Simulation summary

At the DFT (r2SCAN) level, LaPtGe2 (Cmcm) (+1.2% uniaxial strain along [010]) shows a DOS within ~0.2 eV of EF of 0.335 states/eV per atom, a strain-induced change in total energy of 1.092 meV per atom and a longitudinal stress in uniaxial tension (+) or compression (−) of 1.358 GPa. At the DFT (r2SCAN) level, rhombohedral Cu3Se2 (R32) (+2.4% equibiaxial strain in (0001)) shows a DOS within ~0.2 eV of EF of 0.728 states/eV per atom, a strain-induced change in total energy of 4.142 meV per atom and an average in-plane stress (tensile positive) of 2.035 GPa.